compound	system	functional	remark	a$_{iso}$(⁶⁷Zn) [MHz]	⁶⁷Zn anisotropic hyperfine constant b (A∥ = a + 2b) [MHz]
wurtzite ZnO	($\mathrm{Mg_{Zn}}$ + $\mathrm{V_{Zn}}$) complex, charge +1, spin 3/2, about Cs symmetry, nucleus: Zn with 4 O at 1.94 to 2.01 Å, 2.01 Å from the atom with the most spin, mean of 2 alike	r2SCAN on HSE06 geometries	the isotropic part lacks core polarization	-7.43	0.93